First-principles data

CsZn₄P₂As in P4/mmm, Al_Zn defect, site fraction 1/16 by DFT (LDA) → computed energy gap between occupied and unoccupied states 0.000 eV
Mg₃In₂SnO₈ in Cm, neutral V_Mg defect (site 1 of 3), 28 atoms/cell by AM05 → computed energy gap between occupied and unoccupied states 0.000 eV